Simulation summary

alpha-Al2O3 (R-3c), Ge on Al's site next to interstitial H, in its lowest form at each charge
functional: DD-r²SCAN
remark: not checked against measurements
V_rel (q = -2, EF = VBM): 18.4 Å³
ΔV_rel (q = -2, EF = EC): 2.3 Å³
linear strain dependence of the formation energy under in-plane biaxial tension on (001), defect charge -2, Fermi level pinned at the valence band edge: -720 meV/%
strain derivative of the defect formation energy under uniaxial tension along [100], charge state -2, Fermi level at the VBM: -254 meV/%

monoclinic ZrO2 (P2_1/c), point defect Ir(Zr), most stable configuration of each charge state
functional: DD-r²SCAN
remark: not checked against measurements
V_rel (q = -1, EF = VBM): 1.7 Å³
ΔV_rel (q = -1, EF = EC): 1.4 Å³
linear strain dependence of the formation energy under in-plane biaxial tension on (001), defect charge -1, Fermi level pinned at the valence band edge: 33 meV/%
strain derivative of the defect formation energy under uniaxial tension along [100], charge state -1, Fermi level at the VBM: -58 meV/%

alpha-quartz SiO2 (P3221), C on Si's site next to a vacancy of O, in its lowest form at each charge
functional: hybrid DFT (HSE06)
remark: depends on the cell's size; not checked against measurements
V_rel (q = -2, EF = VBM): -17.7 Å³
ΔV_rel (q = -2, EF = EC): -51.3 Å³
linear strain dependence of the formation energy under in-plane biaxial tension on (001), defect charge -2, Fermi level pinned at the valence band edge: 41 meV/%
lowest slope of formation energy vs. tensile strain among defect orientations, uniaxial stress along [100], charge -2, Fermi level at the valence band maximum: -38 meV/%
upper limit over orientations of the formation energy vs. tensile strain slope, uniaxial stress along [100], charge -2, Fermi energy at the valence band edge: 75 meV/%

diamond cubic Si (Fd-3m), interstitial Sn, in the lowest form on its migration path
functional: DFT (r2SCAN)
remark: this method missed its lab check
V_rel (q = +2, EF = VBM): 23.6 Å³
ΔV_rel (q = +2, EF = EC): 17.9 Å³

wurtzite GaN (P63mc), interstitial P, in the lowest form on its migration path
functional: DFT (r2SCAN)
remark: not checked against measurements
V_rel (q = +3, EF = VBM): 19.8 Å³
ΔV_rel (q = +3, EF = EC): 36.9 Å³

4H-SiC (P6_3mc), point defect O(C), most stable configuration of each charge state
functional: hybrid DFT (HSE06)
remark: not checked against measurements
relaxation volume of the defect with charge 0: 2.5 Å³
rate of change of formation energy with (001) in-plane biaxial tensile strain at charge 0: -28 meV/%
dE_f/dε for uniaxial stress ∥ [100] (ε > 0 in tension, q = 0, min. over orientations): -77 meV/%
dE_f/dε for uniaxial stress ∥ [100] (ε > 0 in tension, q = 0, max. over orientations): 121 meV/%

baddeleyite-type HfO2, point defect Li(Hf), most stable configuration of each charge state
functional: DFT (r2SCAN)
remark: not checked against measurements
V_rel (q = -3, EF = VBM): 6.9 Å³
ΔV_rel (q = -3, EF = EC): 4.3 Å³
linear strain dependence of the formation energy under in-plane biaxial tension on (001), defect charge -3, Fermi level pinned at the valence band edge: -140 meV/%
strain derivative of the defect formation energy under uniaxial tension along [100], charge state -3, Fermi level at the VBM: -149 meV/%

cubic Y2O3 (Ia-3), interstitial O next to interstitial O, in its lowest form at each charge
functional: hybrid DFT (HSE06)
remark: not checked against measurements
V_rel (q = -2, EF = VBM): 18.4 Å³
ΔV_rel (q = -2, EF = EC): 9.2 Å³
lower bound over defect orientations of the formation energy change per unit tensile biaxial strain in the (001) plane, charge -2, Fermi level at VBM: -211 meV/%
max. slope of formation energy vs. (001) biaxial tensile strain across orientational variants of the defect, q = -2, EF = VBM: -148 meV/%
lowest slope of formation energy vs. tensile strain among defect orientations, uniaxial stress along [110], charge -2, Fermi level at the valence band maximum: -133 meV/%
upper limit over orientations of the formation energy vs. tensile strain slope, uniaxial stress along [110], charge -2, Fermi energy at the valence band edge: -37 meV/%